{"formula": "amorphous form of InGaZnO4", "case": "O atom (bonded to 1 In and 2 Ga; 3.45 Å from the defect) at an O vacancy (charge +2; the missing O was bonded to 2 In and 1 Ga; nearest metals In at 2.3 Å, In at 2.5 Å, Ga at 3.0 Å, In at 3.2 Å and Ga at 3.4 Å)", "xc": "DFT (r2SCAN)", "remark": "not checked against measurements; a learned potential made the glass; without the cell's charged background, about 0.2 eV higher per unit of positive charge; with the core hole its sign may differ", "initial-state O 1s core-level binding energy shift relative to the O average in the defect-free film [eV]": 0.87, "initial-state contribution to the O 1s binding energy shift, referenced to the same atom with no defect present [eV]": 0.45}
{"formula": "amorphous indium zinc oxide with an atomic In:Zn ratio of 1:2", "case": "O atom (neighbours Zn at 1.94 Å (which has 4 O), Zn at 1.97 Å (3 O), Zn at 2.07 Å (4 O), Zn at 2.17 Å (5 O); 2.73 Å from the defect) at an O vacancy (charge +2; the missing O was bonded to 1 In and 3 Zn; nearest metals Zn at 2.0 Å, Zn at 2.2 Å, In at 2.4 Å, Zn at 2.7 Å and Zn at 3.3 Å)", "xc": "DFT (r2SCAN)", "remark": "not checked against measurements; a learned potential made the glass; includes a lasting rearrangement of the glass; without the cell's charged background, about 0.2 eV higher per unit of positive charge; with the core hole its sign may differ", "initial-state O 1s core-level binding energy shift relative to the O average in the defect-free film [eV]": 0.28, "initial-state contribution to the O 1s binding energy shift, referenced to the same atom with no defect present [eV]": 0.44}
{"formula": "amorphous gallium zinc oxide with an atomic Ga:Zn ratio of 1:1", "case": "O atom (bonded to 3 Ga; 2.42 Å from the defect) at an O vacancy holding two H (charge +2; as one H on metal and a hydroxyl; the missing O was bonded to 2 Ga and 2 Zn; nearest metals Ga at 1.8 Å, Zn at 2.6 Å, Zn at 2.9 Å, Ga at 3.0 Å and Zn at 3.1 Å)", "xc": "DFT (r2SCAN)", "remark": "not checked against measurements; a learned potential made the glass; without the cell's charged background, about 0.2 eV higher per unit of positive charge; with the core hole its sign may differ", "initial-state O 1s core-level binding energy shift relative to the O average in the defect-free film [eV]": -0.40, "initial-state contribution to the O 1s binding energy shift, referenced to the same atom with no defect present [eV]": 0.04}
{"formula": "amorphous indium gallium zinc oxide with an atomic ratio of In:Ga:Zn = 1:2:1", "case": "O atom (bonded to 2 Ga and 1 Zn; 3.64 Å from the defect) at interstitial H (charge -1; as H on metal; nearest metals Zn at 1.5 Å, Ga at 2.1 Å, In at 3.3 Å, Zn at 3.4 Å and Ga at 3.5 Å)", "xc": "DFT (r2SCAN)", "remark": "not checked against measurements; a learned potential made the glass; usually not the lowest form at this charge; includes a lasting rearrangement of the glass; without the cell's charged background, about 0.2 eV higher per unit of positive charge; with the core hole its sign may differ", "initial-state O 1s core-level binding energy shift relative to the O average in the defect-free film [eV]": 0.31, "initial-state contribution to the O 1s binding energy shift, referenced to the same atom with no defect present [eV]": 0.09}